Simulation summary

| crystal | symmetry | system | experiment | method | remark | result |
|---|---|---|---|---|---|---|
| MgGa$_2$SiP$_4$ (100) | I-4 | - | - | DFT (r2SCAN) | - | surface energy per unit area 1.11 J/m^2 |
| Sm$_3$ReO$_8$ | P2$_1$/c | - | - | hybrid DFT (HSE06) | 4f levels left out | calculated smallest direct gap 3.09 eV |
| Sr2P7I | P213 | (100) surface | - | DFT (r2SCAN) | - | surface energy per unit area 0.31 J/m^2 |
| Y$_2$ThNi$_2$ (10-1) | C2/m | spin polarization neglected | - | DFT (r2SCAN) | - | work function Φ 2.69 eV |
| Ca$_3$Cu$_{12}$MgO$_{16}$ | Fm-3 | element: Mg | - | r2SCAN, harmonic | - | lowest zone-center optical phonon frequency from r2SCAN (imaginary modes shown as negative) 124 cm-1; max. phonon frequency at q = 0 (r2SCAN, without NAC) 565 cm-1; lowest r2SCAN phonon frequency at zone-boundary points q = G/2 (negative if imaginary) 59 cm-1; largest-magnitude imaginary frequency in the r2SCAN phonon spectrum (shown as negative, 0 if none) 0 cm-1; maximum phonon frequency (r2SCAN) 580 cm-1; mean phonon wavenumber at the r²SCAN level 320 cm-1 |
| HfSi5N8 | C2/m | - | - | DFT (r2SCAN) | - | bulk modulus K 235 GPa |
| RhZr$_2$Te$_6$ | R-3m | neutral zirconium vacancy, μ_Zr at the Zr-rich limit | - | DFT (r2SCAN) | - | E$_{form}$ 4.80 eV |
| Ti3Ir2AlO | Fd-3m | - | - | DFT (PBEsol) | - | G 116 GPa; Young's modulus of elasticity 298 GPa |
| MgCoHfO$_4$ | P4$_1$22 | - | - | r2SCAN+U | - | bulk modulus K 155 GPa |
| La$_2$SnO | Pnma | - | - | DFT (r2SCAN) | - | mean atomic volume 28.8 Å3/atom |
| PdPtGaAl | P21 | - | - | DFT (r2SCAN) | - | net magnetic moment μ 0.00 μB/atom |
| TiSiO4 | F-43m | - | - | DFT (r2SCAN) | - | net magnetic moment μ 0.00 μB/atom |
| HfV(PO$_4$)$_3$ | R-3 | - | - | DFT (r2SCAN) | - | mean atomic volume 13.7 Å3/atom |
| Y$_7$GeVW$_7$O$_{32}$ | P1 | - | - | r2SCAN+U | - | calculated energy gap 1.64 eV |
| PdHf$_4$As$_2$Te$_4$ | P2/m | - | - | DFT (r2SCAN) | - | crystallographic density D$_x$ 9.36 g/cc; signed distance to the hull of all other phases (positive above) 85 meV/atom; atomisation energy per atom 4.96 eV atom⁻¹; density of states at the Fermi level 0.39 per eV per atom |
| CaSm$_2$Gd$_5$N$_8$ | I4/mmm | neutral nitrogen vacancy, μ_N at the N-rich limit | - | DFT (r2SCAN) | - | E$_{form}$ 0.35 eV |
| Li$_2$Mg$_{30}$Zn$_8$O$_{39}$ | Cmmm | - | - | DFT (r2SCAN) | - | crystallographic density D$_x$ 4.19 g/cc; signed distance to the hull of all other phases (positive above) 39 meV/atom; atomisation energy per atom 4.87 eV atom⁻¹ |
| sodalite-type tetracalcium trialuminate (110) | - | - | - | band alignment in G0W0 (on r2SCAN's bands) | a learned potential puts a cut that couldn't be used 1.15 J/m² lower | E$_{vac}$ − E$_{VBM}$ at the G0W0 level 8.67 eV |
| ZnBe$_2$S$_3$ | Fdd2 | - | - | hybrid DFT (HSE06) | - | calculated energy gap 4.09 eV |
| KHf$_3$TaSb$_2$S$_{12}$ | P2 | - | - | DFT (r2SCAN) | - | mean atomic volume 29.4 Å3/atom |
| Cd1 Cu1 Ge1 Na1 S4 | I-4, #82 | - | - | the study of doping limits (r2SCAN, against HSE06's band edges) | - | p-type Fermi-level pinning energy above the valence-band maximum 0.71 eV; n-type pinning energy below the CBM 0.89 eV; lower of the n-type and p-type doping limits 0.71 eV |
| AgV$_2$F$_7$ | P-1 | - | - | DFT (r2SCAN) | - | formation energy from the elements -2.85 eV atom⁻¹ |
| 24R-SiC | R3m | - | SiC (4-layer polytype, P63mc): density 3.2 g/cm³ (ceramic, sintered, mixed 4H/6H, powder with 1.69 wt% O); SiC (phase not stated): cohesive energy 6.34 eV per atom (bulk 3D crystal) | DFT (r2SCAN) | - | crystallographic density D$_x$ 3.23 g/cc; signed distance to the hull of all other phases (positive above) -294 meV/atom; atomisation energy per atom 6.44 eV atom⁻¹ |
| Pb3Hf2O10 | Pbcn | gap: G0W0, wavelength: 589, thickness: 500 | - | G0W0 from r2SCAN | - | calculated G0W0 band gap to which the spectrum is shifted 1.74 eV |
| Sc$_3$MoO$_6$ | Ia-3 | - | - | r2SCAN+U | - | mean atomic volume 12.0 Å3/atom |
| Ba$_{10}$La$_2$Cu$_3$O$_6$N$_6$ | Immm | - | - | DFT (r2SCAN) | - | G 32 GPa; Young's modulus of elasticity 83 GPa |
| Li2Ni2Ga3 | R-3m | - | - | DFT (r2SCAN) | - | mean atomic volume 12.6 Å3/atom |
| ScZrTi$_2$N$_4$ | R-3m | - | - | DFT (r2SCAN) | - | net magnetic moment μ 0.00 μB/atom |
| Sr$_2$CaMg$_4$Be$_2$N$_6$ (010) | Cm | - | - | DFT (r2SCAN) | - | surface energy per unit area 1.41 J/m^2 |
| Ti$_3$O$_3$N$_2$ | Cmcm | - | - | hybrid DFT (HSE06) | - | calculated smallest direct gap 3.46 eV; crystallographic density D$_x$ 3.98 g/cc; signed distance to the hull of all other phases (positive above) 52 meV/atom |
| Cs4Be3As2S2 | Cccm | - | - | HSEsol | - | formation energy from the elements -0.78 eV atom⁻¹ |
| W$_9$FeAl | R3m | - | - | DFT (r2SCAN) | - | formation energy from the elements 0.05 eV atom⁻¹ |